Calculations on a substrate-free Hf₀.₅Zr₀.₅O₂ film 3 cation layers thick, cut parallel to the (101) plane of the tetragonal P42/nmc crystal (planes indexed in a 3.6 × 3.6 × 5.2 Å lattice, alternating hafnium and zirconium planes, 2 F replacing oxygen at each of 4 site(s) per 45 Å² per face) with r²SCAN+rVV10 (remark: not checked against measurements; the film left that phase as it relaxed, and what it became depends on the search; the phase may yet survive in DFT) yield a half the slab's total excess 2D stress along the 7.16 Å lattice vector (tensile positive) of -1.24 N/m, an excess stress per surface transverse to the 7.16 Å cell edge (positive values tensile) of -1.26 N/m and a magnitude of the excess shear stress per face along the 7.16 Å cell edge of 0.47 N/m.